Simulation summary

Task: estimate the PBEsol (partly with r2SCAN force constants) + T-matrix and Boltzmann transport result for a H dopant on an O site (H_{O}) in β-gallium oxide (C2/m) (1×10²⁰ cm⁻³ defects in charge state +1 on the threefold O site adjoining two tetrahedrally coordinated Ga, excluding scattering by free carriers) (remark: the same calculation in r2SCAN missed its lab check on dopants that give free carriers; the defect's scattering is probably a little low).
Answer: mean phonon scattering rate at 1.5 THz due solely to defect-induced IFC changes 1.0 ns⁻¹, mean phonon scattering rate at 2 THz due solely to defect-induced IFC changes 3.7 ns⁻¹, mean phonon scattering rate at 3 THz due solely to defect-induced IFC changes 62 ns⁻¹, mean phonon scattering rate at 4 THz due solely to defect-induced IFC changes 44 ns⁻¹ and mean phonon scattering rate at 6 THz due solely to defect-induced IFC changes 62 ns⁻¹